Task: estimate the r2SCAN result for Mo2MnGaN (P4/mmm).
Answer: density of states at the Fermi level 0.52 per eV per atom

Task: estimate the r2SCAN result for YCo2BC (Cmcm).
Answer: formation energy -0.3 eV/atom

Q: What does r2SCAN give for AuYbZn (Pnma)?
A: The Yb 5d partial density of states at the Fermi level per eV per Yb atom is 0.79, the Yb 4f partial density of states at the Fermi level per eV per Yb atom is 0.81, the Au 5d partial density of states at the Fermi level per eV per Au atom is 0.060 and the Zn 3d partial density of states at the Fermi level per eV per Zn atom is 0.006.

Task: estimate the r2SCAN+U result for Cu3O8Pb2Sr2Y (Pmna).
Answer: highest spin moment in any atom-centred sphere 0.60 μ_B and energy of the most stable non-altermagnetic spin configuration with respect to the most stable altermagnetic one -5.1 meV per magnetic atom